Simulation summary

## Fm-3m TaC(100)/R32 Ni3S2(10-11) interface
r2SCAN+rVV10 results
work of separation: 1.49 J/m²
shortest distance across: 1.84 Å
contact potential: -1.08 eV

## P21/c Sr2B2O5(001)/I-42d CuGaS2(110) interface, coincidence cell 2
r2SCAN+rVV10 results
work of separation: 1.03 J/m²
shortest distance across: 1.93 Å
interface dipole: -2.54 eV

## P42/mnm TaO2(100)/P63mc GaN(11-20) interface
r2SCAN+rVV10 results
shortest distance across: 1.85 Å
interface dipole: 1.31 eV

## R3m InGaZnO4(11-20) covered by P4/nmm PrOI(001)
r2SCAN+rVV10 with HSE06 band edges results
remark: 4f levels left out
valence offset (film less substrate): 0.0415 eV
conduction offset (film less substrate): 1.38 eV

## F-43m ZnSe(110)/Pca21 HfO2(110) interface
r2SCAN+rVV10 results
work of separation: 0.853 J/m²
shortest distance across: 1.90 Å
interface dipole: 1.33 eV

## R-3m KErS2(10-14) covered by Pm-3m BaZrO3(110)
r2SCAN+rVV10 with HSE06 band edges results
remark: 4f levels left out
valence offset (film less substrate): -1.86 eV
conduction offset (film less substrate): -0.384 eV

## Ru(10-11) contact to 1L WSSe (Se side down)
r2SCAN+rVV10 results
unrelaxed work of separation: 1.35 J/m²
spacing: 2.30 Å
work function of the contact: 5.00 eV
change of vacuum level on adding the sheet: -0.0561 eV

## Fm-3m NaCl(100)/P4/nmm LaSF(001) interface
r2SCAN+rVV10 results
work of separation: 0.722 J/m²
shortest distance across: 2.66 Å
interface dipole: -1.53 eV